First-principles data

| crystal | symmetry | system | functional | remark | result |
|---|---|---|---|---|---|
| Na4GaVN4 | P21/c | - | r2SCAN | - | formation energy per atom -0.5 eV atom⁻¹ |
| Li4CdZnIn4Se4S6 | C2, no. 5 | - | r²SCAN+rVV10 | - | calculated density 4.13 g cm⁻³; energy above the lowest-energy combination of other phases 11 meV/atom; cohesive energy Ec 3.50 eV atom⁻¹ |
| LiAgZn4Al2O8 | P2_1/c, no. 14 | - | r2SCAN | - | bulk modulus B0 127 GPa |
| Zr5Si3O | P63/mcm | - | r2SCAN | - | average volume per atom 17 Å³ per atom |
| YWN3 | Ia-3, no. 206 | - | HSE06 | - | computed band gap 2.2 eV |
| Ge2SeS | Pmn2_1, no. 31 | interstitial hydrogen (H_i) | the study of a defect (r²SCAN+rVV10, against HSE06's band edges) | - | formation energy of the defect with the Fermi level at mid-gap, under growth conditions that favour it 1.39 eV |
| LuAg3Hg2 | P-62m, no. 189 | - | r2SCAN | - | calculated density 12.48 g cm⁻³; cohesive energy Ec 2.47 eV atom⁻¹; total DOS at the Fermi energy 0.363 per eV per atom |
| Ba2Pd3PtTl2In2 (100) surface | Pm, no. 6 | - | RPBE | on the PdIn side of (100), C next to Pt, O to Ba and Tl | final-state energy EFS for CO2 dissociation (adjacent fragments, RPBE) -0.86 eV |
| Y2W5O2 (109) surface | I4/mmm, no. 139 | - | r²SCAN+rVV10 | - | workfunction 4.2 eV |
| LaScGe | P4/nmm, no. 129 | - | r2SCAN | - | calculated density 5.47 g cm⁻³; energy above the lowest-energy combination of other phases 9 meV/atom; cohesive energy Ec 4.77 eV atom⁻¹; total DOS at the Fermi energy 0.59 per eV per atom |
| Ag2ZnGeS4 | Pc, no. 7 | - | r2SCAN | - | bulk modulus B0 65 GPa |
| La3Be2B4 (10-11) surface | P-3m1, no. 164 | - | r²SCAN+rVV10 | - | surface energy γ 0.6 J/m2 |
| LaSe2 | P21/c | - | r²SCAN+rVV10 | - | calculated density 6.33 g cm⁻³; energy above the lowest-energy combination of other phases -11 meV/atom; cohesive energy Ec 5.25 eV atom⁻¹ |
| Rb2TiO3 | C2/c | - | r2SCAN | - | formation energy per atom -2.6 eV atom⁻¹ |
| BiW2Se2S2BrCl2 | P1 | - | r2SCAN | - | shear modulus 12 GPa; E 30 GPa |
| Ti3Hg2B4 | P-3m1, no. 164 | - | r²SCAN+rVV10 | - | average surface energy of the equilibrium crystal shape 1.91 J/m2; surface area fraction of the dominant form on the equilibrium crystal shape 41 %; flatness of the equilibrium crystal shape 1.87; elongation of the equilibrium morphology 1; sphericity of the Wulff shape 0.87; E_form (5 nm NP) -0.579 eV atom⁻¹ |